WYN3 (No. 161), -1% uniaxial strain along [11-20] by rev-vdW-DF2 -> cell volume per atom 12.1 A^3/atom
ordered Sn0.4Ge0.6S0.4Se0.6 (No. 160), at 1 GPa by r2SCAN+rVV10 -> cell volume per atom 23.0 A^3/atom
InAg2NaCl6 (No. 146), -1.5% biaxial strain in the (0001) plane by MACE-MPA-0 (machine-learned potential) -> cell volume per atom 25.5 A^3/atom
GaAlP2 (P-4m2), -0.8% biaxial strain in the (110) plane by r2SCAN -> ΔE vs. the undeformed cell 1.324 meV per atom, average in-plane stress (σ_xx + σ_yy)/2 (tensile > 0) -1.221 GPa